First-principles data

We ran PBEsol on trigonal Mg4Zn4Se7Te (space group P3m1) and found that its average volume per atom is 25.0 Å³/atom.
We ran r2SCAN on cubic Rh2CuGe (space group Fm-3m) and found that its bulk modulus B0 is 225 GPa.
When orthorhombic Nb8Fe (space group Fmmm) (at 4 GPa) is calculated with HSE06, the theoretical band gap is 0.00 eV.
When ZrSiO4 (space group Pmmm) is calculated with PBEsol, the density ρ is 4.812 g/cm³, the mean nearest-neighbour distance is 1.897 Å, the lattice parameter along the a axis is 2.974 Å, the unit-cell parameter b is 6.459 Å, the c-axis length is 6.587 Å and the average distance from the Zr site to its 6 nearest neighbors is 2.033 Å. When ZrSiO4 (phase not stated) is measured, the density is 4.7 g/cm³.